DFT results

Calculations on GaK₂O₂F in P3̄m1, #164 with PET-OMat-S (machine-learned potential) yield a lowest optical phonon at the zone centre (negative if imaginary) of 84.82 cm⁻¹.